Computed values

Calculations on a Ga atom (bonded to 4 O; 3.96 Å from the defect) at an O vacancy holding two H (charge 0; as two H on metals; the missing O was bonded to 2 Ga and 2 Zn; nearest metals Ga at 1.8 Å, Zn at 2.1 Å, Ga at 2.7 Å, Zn at 2.7 Å and Zn at 3.6 Å) in low-density non-crystalline InGaZnO₄ (mass density 5.24 g/cm³) with LAK on r2SCAN geometries (remark: such values missed their lab check; a learned potential made the glass; includes a lasting rearrangement of the glass) yield a ⁷¹Ga QCC (C_Q) of 19.5 MHz.
With r²SCAN, we obtain for a Ga atom (with a share of the trapped electrons; neighbours O at 1.88, 1.92 and 1.96 Å; nearest metal In at 2.78 Å; 1.61 Å from the defect) at an O vacancy (charge 0; the missing O was bonded to 2 In and 1 Ga; nearest metals Ga at 1.6 Å, In at 2.0 Å, In at 2.6 Å, In at 2.9 Å and In at 3.7 Å) in a-In-Ga-O (cation ratio In:Ga = 3:1) (remark: such values missed their lab check; a learned potential made the glass) a ⁷¹Ga QCC (C_Q) of -21.6 MHz and a η (EFG) of 0.51.
With LAK on r2SCAN geometries, we obtain for a Ga atom (with a share of the trapped electrons; neighbours O at 1.89, 1.94 and 1.95 Å; nearest metal Ga at 2.37 Å; 3.26 Å from the defect) at interstitial H (charge -1; as a hydroxyl; nearest metals Ga at 2.4 Å, Ga at 2.7 Å, Ga at 2.8 Å, Ga at 2.9 Å and Ga at 3.1 Å) in Ga₂O₃ in the amorphous state (remark: such values missed their lab check; a learned potential made the glass; metals trap two of the electrons, and in HSE06 such forms are almost never as stable as charge +1; the sign means little, as η is near 1) a ⁷¹Ga QCC (C_Q) of -23.6 MHz and a η (EFG) of 0.93.
With r²SCAN, we obtain for a Ga atom (bonded to 4 O at 1.81 to 1.91 Å) in amorphous In-Ga-Zn oxide (In:Ga:Zn = 3:1:1) (defect-free, quenched sample 3) (remark: such values missed their lab check; a learned potential made the glass) a ⁷¹Ga QCC (C_Q) of 16.6 MHz and a η (EFG) of 0.58.